Computed values

Within MACE-MPA-0+D3(BJ) (machine-learned potential), a Cu dopant on a Cd site (Cu$_\text{Cd}$) (site 1 of 2) in MgCd$_{2}$Zn$_{3}$O$_{6}$ (space group Pm) (1/4 substitution) is found to have a substitutional energy of 1.32 eV.
Within TM, a Br dopant on a S site (Br$_\text{S}$) (site 3 of 3) in In$_{2}$Sb$_{2}$S$_{3}$Te$_{3}$ (space group R3m) (1/12 substitution) (remark: doubtful: it includes the strain energy of another functional's geometry) is found to have a substitutional energy of 0.06 eV.
Within HSE06, a Sb dopant on a Si site (Sb$_\text{Si}$) in dizirconium silicide (Zr$_{2}$Si) (space group I4/mcm) (1/8 substitution) is found to have a substitutional energy of 0.42 eV.
An As dopant on a Sn site (As$_\text{Sn}$) in 1T-tin(IV) sulfide (1/9 substitution) was studied in rVV10, where its substitutional energy equals 1.59 eV.
Within MS-PBEl, a Mn dopant on a W site (Mn$_\text{W}$) in ordered W$_{0.5}$Mo$_{2.5}$Al (space group P$\bar{4}$m2) (1/4 substitution) (remark: doubtful: it includes the strain energy of another functional's geometry) is found to have a substitutional energy of 0.56 eV.
Within PBEsol, a Sc dopant on a Ti site (Sc$_\text{Ti}$) (site 1 of 2) in 6H-barium titanium oxide (1/6 substitution) (remark: doubtful: the cell's symmetry or starting geometry may have kept it from a lower structure) is found to have a substitutional energy of 1.27 eV.
A Zn dopant on an In site (Zn$_\text{In}$) (site 3 of 3) in ordered In$_{0.75}$Ga$_{0.25}$Se (space group Cm) (1/12 substitution) was studied in rVV10 (remark: doubtful: it relaxed to a cell whose proportions differ from the given one's by over 8%), where its substitutional energy equals 0.32 eV.
Within LDA, Ga substituting for As in Ba2Au2SnAs (space group P-6m2) (1 in 4) (remark: doubtful: it includes the strain energy of another functional's geometry) is found to have a substitutional energy of 0.97 eV.
A Bi dopant on a Se site (Bi$_\text{Se}$) in lead diselenide (PbSe$_{2}$) (space group I4/mcm) (1/16 substitution) was studied in OFR2 (remark: doubtful: it includes the strain energy of another functional's geometry), where its substitutional energy equals 1.05 eV.
Within LDA, Cd substituting for In (site 3 of 3) in In3N2P (space group Cmc21) (1 in 12) (remark: doubtful: it includes the strain energy of another functional's geometry) is found to have a substitutional energy of 0.97 eV.
A Br dopant on a S site (Br$_\text{S}$) (3-fold site) in Hf$_{5}$S$_{8}$ (space group R$\bar{3}$m) (1/16 substitution) was studied in MACE-MPA-0 (machine-learned potential), where its substitutional energy equals 0.57 eV.
A Rh dopant on a Co site (Rh$_\text{Co}$) in YCo$_{2}$AlC (space group Cmcm) (1/12 substitution) was studied in BEEF-vdW (remark: doubtful: it includes the strain energy of another functional's geometry), where its substitutional energy equals -0.60 eV.
A P dopant on a N site (P$_\text{N}$) (site 4 of 6) in ScGa$_{2}$Al$_{3}$N$_{6}$ (space group P3m1) (1/18 substitution) was studied in r²SCAN, where its substitutional energy equals 2.91 eV.
Within rVV10, a Sn dopant on a Se site (Sn$_\text{Se}$) (site 1 of 2) in ε-indium(II) selenide (1/16 substitution) (remark: doubtful) is found to have a substitutional energy of 2.32 eV.
Within r²SCAN, an Au dopant on a Hg site (Au$_\text{Hg}$) in Mg$_{2}$CdHgSe$_{4}$ (space group I$\bar{4}$2m) (1/4 substitution) is found to have a substitutional energy of 1.53 eV.
Within r²SCAN, a Pt dopant on a Ti site (Pt$_\text{Ti}$) in tetragonal strontium titanium oxide (space group I4/mcm) (1/8 substitution) is found to have a substitutional energy of 8.49 eV.
Within PET-MAD-S 1.6 (machine-learned potential), a Sn dopant on a W site (Sn$_\text{W}$) (11-fold site) in WAl$_{4}$ (space group Cm) (1/6 substitution) is found to have a substitutional energy of 2.13 eV.
Within PBEsol, Zn substituting for Cu in Ba2Cu2Cd2S5 (space group C2/m) (1 in 6) is found to have a substitutional energy of 0.35 eV.
An As dopant on a Sn site (As$_\text{Sn}$) in La$_{5}$AuSn$_{2}$ (space group Pbam) (1/8 substitution) was studied in PET-OMat-S (machine-learned potential), where its substitutional energy equals -0.87 eV.
A Ga dopant on a Si site (Ga$_\text{Si}$) in TiPdSi (space group Pnma) (1/16 substitution) was studied in r²SCAN, where its substitutional energy equals 0.77 eV.
A Zr dopant on a Ti site (Zr$_\text{Ti}$) in TiTaCo$_{3}$Cu (space group R3m) (1/4 substitution) was studied in PBEsol, where its substitutional energy equals 0.02 eV.
An Ag dopant on a Cu site (Ag$_\text{Cu}$) (4-fold site) in Y$_{2}$Cu$_{3}$GaGe$_{4}$ (space group C222) (1/9 substitution) was studied in HSE06, where its substitutional energy equals 0.42 eV.
Within r²SCAN, a Cr dopant on a Cd site (Cr$_\text{Cd}$) in Cu$_{2}$CdSiS$_{4}$ (space group Pmn2$_{1}$) (1/4 substitution) is found to have a substitutional energy of 0.42 eV.
As substituting for Se (site 4 of 4) in AlSe (space group P63mc) (1 in 24) was studied in BEEF-vdW (remark: doubtful: it includes the strain energy of another functional's geometry), where its substitutional energy equals 1.86 eV.